Computed values

formula, symmetry, system, functional, result
Pt-Pd-Ni compound PtPdNi2, -, "slab cut parallel to the (11-20) plane, t ≈ 8 Å, outermost Pd atoms replaced with Fe", HSE, computed bandgap energy 0.00 eV
CoCu4Al5, C2/m, "(100) surface, 15.0 Å film", GGA-PBEsol, density of states N(E) averaged over approximately EF ± 0.2 eV 0.411 states/eV per atom